Simulation summary

When CCHC on O/Ru(0001) at an O precoverage of 9.8 atoms/nm² (1.02 nm² of surface per periodic cell) is calculated with rev-vdW-DF2, the minimum bond length from adsorbed-species carbon to surface ruthenium is 2.00 Å, the C–C bond length in the adsorbate is 1.44 Å and the r(C–H) within the adsorbate is 1.10 Å.